MnRh4Ge2 (space group R-3m)
functional: DFT-r2SCAN
resistivity–mean free path product along the worst axis: 39.5 ×10⁻¹⁶ Ω m²

hexagonal Fe3Hf2Si (space group P63/mmc)
functional: DFT-r2SCAN
resistivity–mean free path product along the worst axis: 33.0 ×10⁻¹⁶ Ω m²
degree of spin polarization of the current: 33 %

orthorhombic Zn3Ca4Si (space group Pmm2)
functional: DFT-r2SCAN
resistivity–mean free path product along the worst axis: 71.0 ×10⁻¹⁶ Ω m²

monoclinic Mo4Nb5Ti2 (space group C2/m)
functional: DFT-r2SCAN
resistivity–mean free path product along the worst axis: 10.3 ×10⁻¹⁶ Ω m²

tetragonal InZn2Ba5 (space group I4/mcm)
functional: DFT-r2SCAN
resistivity–mean free path product along the worst axis: 115 ×10⁻¹⁶ Ω m²
degree of spin polarization of the current: 24 %

tetragonal AlAu4Sr2Ge3 (space group P-4m2)
functional: DFT-r2SCAN
resistivity–mean free path product along the worst axis: 19.1 ×10⁻¹⁶ Ω m²

Bi4AuTe7 (space group P-3m1)
functional: r2SCAN+rVV10
resistivity–mean free path product along the worst axis: 105 ×10⁻¹⁶ Ω m²

HfCoSi2 (space group Immm)
functional: DFT-r2SCAN
resistivity–mean free path product along the worst axis: 34.5 ×10⁻¹⁶ Ω m²